DFT results

Calculations on dichlorobis(cyclopentadienyl)hafnium adsorbed on a full inhibitor layer of acetic acid (bound by AcOH + OH* → C2H3O2* + H2O; 3.4 per nm²) on amorphous SiO2 with 4.1 OH per nm² (1.45 nm² cell) with optB88-vdW//r2SCAN+rVV10 (remark: not checked against measurements; one patch of a glass that a learned potential made; the slab has a lower form) yield a molecular adsorption energy (negative if bound) of -1.17 eV.